According to PBEsol+SOC, ZnLa2O4 (I4/mmm) has a CBM effective mass of 0.31 m0.
At the SevenNet-0 (machine-learned potential) level, AgPt2Pd2Ca (Imm2) shows an enthalpy of formation of -0.5 eV/atom.
According to DFT-r2SCAN, SnMnIn2S4 (I-42m) has a ρ of 4.435 g cm⁻³, an average nearest-neighbor distance of 2.619 Å, a length of lattice vector a of 7.873 Å, a length of lattice vector c of 6.422 Å and a mean distance d_avg of the 10 nearest atoms from the In site of 3.324 Å.
At the DFT-PBEsol level, ZrBaN2 (P4/nmm) shows a lowest zone-centre optic mode frequency (negative when imaginary) of 73.13 cm^-1.
According to DFT-PBEsol, Na6OSe2 (P-3m1) (fixed Na6OTe2 cell) (remark: doubtful) has a mean high-frequency relative permittivity of 4.794 and a long-wavelength index of refraction (isotropic average) of 2.190.
At the DFT-HSE06 level, Rb3PTe4 (I-43m) shows a calculated bandgap energy of 1.5 eV.
At the DFT-HSE06 level, AlLiTe2 (I4/mcm) shows a calculated min. direct gap of 1.864 eV.
At the MACE-MPA-0 (machine-learned potential) level, Al4InP4As (R3m) (remark: without LO-TO splitting) shows a top zone-centre optical mode of 441 cm^-1.